Computed values

[TPSS] HgMg3S2Se2 [P3m1, trigonal], -3% biaxial strain in the (11-20) plane: E_strain = 9.491 meV/atom, mean in-plane stress σ_∥ (positive = tensile) = -1.837 GPa
[PBE] Nb2CoInS2 [Pm, monoclinic], +1.5% biaxial strain in the (001) plane: average volume per atom = 16.9 Å³ per atom
[PBE] TiSn2S3Se3 [P3m1, trigonal], at 0.5 GPa: density of states N(E) averaged over approximately E_F ± 0.2 eV = 0.094 states/eV per atom
[PBE] Si-XII, -1% uniaxial strain along [0001]: mean ε_trans = 0.180 %
[PBE+D3(BJ)] chalcopyrite ZnSnP2, +3% uniaxial strain along [001]: E_strain = 4.655 meV/atom, uniaxial stress σ (positive in tension) = 2.288 GPa
[EAM (force field)] WMo [R3], +1% uniaxial strain along [1-100]: E_strain = 1.551 meV/atom, uniaxial stress σ (positive in tension) = 3.013 GPa
[PET-OMAD-S (machine-learned potential)] CuAl [P-6m2, hexagonal], -1.5% uniaxial strain along [0001]: lowest optical phonon frequency at Γ (imaginary shown as negative) = 173.2 cm⁻¹
[HSE06@PBE] AgLi2F3 [I4/mmm, tetragonal]: computed E_g (direct) = 4.358 eV
[PBEsol] K3Ca2SbO6 [Fddd], +1.12% shear strain between [001] and [010] (remark: doubtful: the k-points may have missed a band edge, or a crossing of bands): hole effective mass (harmonic mean over directions) = 3.106 mₑ
[PBE] Al2B3N4P [Imm2, orthorhombic]: average volume per atom = 8.9 Å³ per atom
[LDA] PbSi [I-4m2] (remark: doubtful: it includes the strain energy of another functional's geometry): formation energy from the elements = 0.52 eV/atom
[PBE+D3(BJ)] HgZnBr4, freestanding sheet, on the lattice of HgZnCl4: computed bandgap = 1.94 eV
[PBEsol] Au3As [Pm-3m]: density of states N(E) averaged over approximately E_F ± 0.2 eV = 0.349 states/eV per atom
[rev-vdW-DF2] Sb2STe2 [Cm, monoclinic], at 6 GPa: computed bandgap = 0.00 eV
[PBEsol] WMo6 [R-3, rhombohedral], -2% biaxial strain in the (0001) plane: density of states N(E) averaged over approximately E_F ± 0.2 eV = 0.591 states/eV per atom, E_strain = 17.12 meV/atom, mean in-plane stress σ_∥ (positive = tensile) = -8.934 GPa
[LDA] CdGeP2 [R3m], +1.5% biaxial strain in the (0001) plane: density of states N(E) averaged over approximately E_F ± 0.2 eV = 0.255 states/eV per atom, E_strain = 3.979 meV/atom, mean in-plane stress σ_∥ (positive = tensile) = 1.880 GPa